Calculated properties

| Formula | Space group | System | Theory | Remark | Result |
|---|---|---|---|---|---|
| H1 I2 La1 | - | neutral H monovacancy (VH) in a sheet, 64-site supercell | HSEsol | - | theoretical widest gap near the Fermi level 2.524 eV; theoretical gap between filled and empty levels 1.190 eV; net spin moment of the cell 1 μB; largest spin moment on one atom 0.114 μB |
| Ba1 Hf2 O6 Pb1 | Pmm2, No. 25 | substitutional N impurity at the O site (NO) (site 4 of 4), 16.7% N doping | HSEsol | - | theoretical widest gap near the Fermi level 1.122 eV; theoretical gap between filled and empty levels 0.000 eV; net spin moment of the cell 1 μB; largest spin moment on one atom 0.576 μB |
| B1 Na3 S3 | C2/c, No. 15 | substitutional Cl impurity at the S site (ClS) (site 2 of 2), substitution level 1/12 | r²SCAN | doubtful | theoretical widest gap near the Fermi level 1.358 eV |
| B3N2P | C222 | neutral P-on-B antisite (next to 3 N and 1 P), 24-atom cell | LDA | - | theoretical widest gap near the Fermi level 1.264 eV; theoretical gap between filled and empty levels 1.264 eV |